Simulation summary

Task: estimate the LDA result for antipolar orthorhombic (Pbca) ZrO2 with N on 3.12% of the anion sites and compensating vacancies on 1.56% of the O sites (clamped to the polar phase's (111) plane at 0% biaxial strain, in its own lowest orientation, Zr32O61N2 cell) (remark: not checked against measurements).
Answer: calculated band-gap energy (counting any defect levels) 3.19 eV

Q: What does r2SCAN give for Sn-doped polar orthorhombic ZrO₂ (Pca2₁) with Sn on 6.25% of cation sites (clamped to the polar phase's (111) plane at +2% biaxial strain, in its own lowest orientation, one quasi-random Zr30Sn2O64 cell) (remark: not checked against measurements)?
A: The calculated band-gap energy (counting any defect levels) is 4.30 eV.

Task: estimate the HSE06 on r2SCAN+rVV10 geometries result for wurtzite BeO with Zn on 50% of the cation sites (stress-free, one quasi-random Be24Zn24O48 cell, lowest unconstrained path found for polarization reversal in 48 formula units).
Answer: calculated band-gap energy (at the transition state) 4.01 eV

Q: What does HSE06 on r2SCAN+rVV10 geometries give for polar orthorhombic HfO₂ (space group 29) with cation-site Gd at 6.25% and compensating O vacancies on 1.56% of the O sublattice ((111) film at -1% biaxial strain, one quasi-random Hf30Gd2O63 cell, lowest unconstrained path found for polarization reversal in 32 formula units) (remark: 4f levels left out)?
A: The calculated band-gap energy (at the transition state) is 5.22 eV.

Task: estimate the HSE06 on r2SCAN+rVV10 geometries result for polar orthorhombic (Pca21) HfO2 with uncompensated vacancies on 3.12% of the O sites ((111) film at 0% biaxial strain, Hf32O62 cell, uniform polarization reversal with the polar and spacer layers swapping roles) (remark: another path to the same state is lower).
Answer: calculated band-gap energy (at the transition state) 2.36 eV

Task: estimate the DD-PBE0 on r2SCAN+rVV10 geometries result for NaCl-type MgO with 2 Ge on Mg sites and 2 vacant Mg sites in 16 formula units (lowest arrangement found, stress-free, space group P4mm) (remark: not checked against measurements).
Answer: calculated band-gap energy 6.15 eV

Task: estimate the r2SCAN+rVV10 result for Si-doped tetragonal Hf₀.₂₅Zr₀.₇₅O₂ (P42/nmc) with 3.12% of the cation sites substituted (stress-free, one quasi-random Zr24Hf7SiO64 cell) (remark: not checked against measurements).
Answer: calculated band-gap energy (counting any defect levels) 4.65 eV

Task: estimate the HSE06 on r2SCAN+rVV10 geometries result for polar orthorhombic ZrO₂ (space group 29) with cation-site Ga at 12.5% and compensating O vacancies on 3.12% of the O sublattice ((111) film at +2% biaxial strain, one quasi-random Zr28Ga4O62 cell, lowest unconstrained path found for polarization reversal in 32 formula units) (remark: the polar phase is strongly distorted).
Answer: calculated band-gap energy (at the transition state) 5.20 eV